Computed values

Compound & Space group & Case & Functional & Result \\
\hline
Sr2Pd2Al & #43 & biaxially strained by +2% in the (001) plane, cell otherwise fixed & PBEsol & electronic density of states near the Fermi level (within about 0.2 eV) 0.541 states/eV per atom; energy difference ΔE with respect to the unstrained lattice 6.899 meV/atom; mean in-plane stress (negative in compression) 2.478 GPa \\
tetragonal YC2 & I4/mmm & +1% uniaxial strain along [110] & TM & electronic density of states near the Fermi level (within about 0.2 eV) 0.259 states/eV per atom; ⟨v_F⟩ 9.179 10⁵ m/s \\